Task: estimate the MS-B86bl result for trigonal Ag2 Al1 Cu2 (P3m1).
Answer: D(E) averaged from about 0.4 eV below to about 0.4 eV above EF 0.292 states/eV per atom

Task: estimate the hybrid DFT (HSE06) result for an As substitutional on O (next to 1 W) in wolframite-type magnesium tungstate (1 in 16) (remark: doubtful: differences from other cells or methods may come from unequal k-meshes, smearings or other settings).
Answer: largest local spin magnetic moment μ_spin 0.398 μ_B

Q: What does DFT (LDA) give for a neutral F vacancy (site 3 of 3) in ScInCrF6 (C2) (27-atom cell, from the pure elements) (remark: doubtful: it includes the strain energy of another functional's geometry)?
A: The ΔEf is 5.96 eV.

Q: What does DFT (r2SCAN) give for an In substitutional on Zn in tetragonal Ge4 Ni3 Y2 Zn1 (P-4m2) (1 in 4)?
A: The lattice parameter a is 4.059 Å, the cell parameter along the c axis is 9.984 Å, the average bond length at the dopant site (4 nearest neighbors) is 2.613 Å and the lattice volume change on a per-atom basis is 1.373 %.

Q: What does BEEF-vdW give for orthorhombic Pd1 Sn4 (Ccce)?
A: The D(E) averaged from about 0.4 eV below to about 0.4 eV above EF is 0.427 states/eV per atom.

Task: estimate the DFT (r2SCAN) result for the (101) surface of BaNiSi (P4/nmm) (11.1 Å film).
Answer: mean nearest-neighbor separation 2.557 Å, extent of the slab's atomic coordinates along the surface normal 9.833 Å and minimum interatomic distance 2.203 Å

Task: estimate the PET-OMat-S (machine-learned potential) result for hexagonal C1 Sc1 Sn1 Zr1 (P6_3mc).
Answer: volume per atom 18.2 A^3/atom

Task: estimate the DFT (r2SCAN) result for orthorhombic Ge4 Hf1 Ti1(010) surface (Amm2) (5.6 Å film) (remark: doubtful: the cells may differ in a second way, such as a distortion that only some of them made, so their differences needn't come from the stated change).
Answer: work function φ 4.50 eV